PET-OMat-S (machine-learned potential) run on L12 Pt3In finished: E_f = -0.37 eV/atom
MACE-MPA-0+D3(BJ) (machine-learned potential) run on KO3Br (R3m, No. 160) finished: E_f = -0.95 eV/atom; vs measured: formation enthalpy = -360.2 kJ/mol (298 K)
PBE run on AgCuSn (F-43m, No. 216) finished: E_f = 0.05 eV/atom
PET-MAD-S 1.6 (machine-learned potential) run on Ti2ZrC3 (I4/mmm, No. 139) finished: E_f = -0.97 eV/atom
PBE run on YGaN2 (P-4m2, No. 115) (remark: doubtful: it includes the strain energy of another functional's geometry) finished: E_f = -0.75 eV/atom
PBE run on AlB2-type ZrB2 (P6/mmm, No. 191) finished: E_f = -1.02 eV/atom; vs measured: formation enthalpy = -324 kJ/mol, or -1.119 eV/atom (298 K)
MACE-MPA-0 (machine-learned potential) run on TiSiO4 (F-43m) finished: E_f = -3.04 eV/atom
PBEsol run on HfWNbC3 (P3m1, No. 156) finished: E_f = -0.53 eV/atom
PBE run on TaTiAl6 (Cmmm, No. 65) finished: E_f = -0.37 eV/atom
PBEsol run on B2PN (Cm, No. 8) finished: E_f = -0.39 eV/atom
rSCAN run on HfSiC2 (P3m1, No. 156) finished: E_f = -0.20 eV/atom
PBE run on Ni3Ti2S2 (R-3m, No. 166) finished: E_f = -0.43 eV/atom